Calculated properties

hexagonal SrCuSi [P-6m2, hexagonal] was studied in AM05, where its electronic DOS in a window of about ±0.2 eV centered on the Fermi energy equals 0.564 states/eV per atom, its average v_F equals 5.135 10⁵ m/s, its ħω_p (directional average) equals 4.909 eV, its bare in-plane plasma frequency ω_p,ab equals 5.878 eV, its bare c-axis plasma frequency ω_p,c equals 1.789 eV and its orientation-averaged ρλ product equals 14.09 10⁻¹⁶ Ω m².
Within AM05, Sb4TeSe5 [Cm] (remark: doubtful: the gap is so narrow that the bands may be inverted) is found to have a m_e* of 1.16 m₀.
Within PBEsol, tetragonal Zr3GeO8 [I-42m, tetragonal] (+1% biaxial strain in the (110) plane) is found to have a static relative permittivity of 25.
Within PBE0-1/3, triclinic SrB2ZrS3O3 [P1, triclinic] (remark: without LO-TO splitting) is found to have a highest Γ-point phonon frequency of 1275 1/cm.